| compound | space group | system | functional | remark | ²⁷Al isotropic hyperfine coupling constant [MHz] | axial part b of the aluminum-27 hyperfine interaction (A∥ = A_iso + 2b) [MHz] |
|---|---|---|---|---|---|---|
| wurtzite AlN | P63mc | C on N's site next to Y on Al's site, charge 0, spin 1/2, about C3v symmetry, nucleus: Al with 4 N at 1.89 to 1.95 Å, 7.15 Å from the atom with the most spin | PBEsol on HSE06 geometries | the isotropic part lacks core polarization | 1.30 | 0.32 |
| α-aluminum oxide | - | Ga-Si pair (Ga_{Al}–Si_{Al}), charge 0, spin 1/2, about C3 symmetry, nucleus: Al with 6 O at 1.83 to 2.00 Å, 3.77 Å from the atom with the most spin, mean of 3 alike | DD-PBE0 on HSE06 geometries | this charge is never the stable one; the isotropic part lacks core polarization | 5.85 | 0.35 |